Ag3Au5 (No. 139), -1% (110) biaxial strain
functional: EAM (force field)
strain energy: 1.011 meV atom⁻¹
mean in-plane stress σ_∥ (positive = tensile): -0.997 GPa